Simulation summary

Q: What does ωB97X-D3(BJ) give for an intermediate of the gas-phase ligand exchange MoO2Br2 + AlCl3 → MoO2BrCl + AlBrCl2 (singlet, with both the old and the new bonds)?
A: The Al-Br internuclear distance for the bond formed in going from reactants to products is 2.39 Å and the Mayer bond order of the Al–Br bond formed in the reaction is 0.68.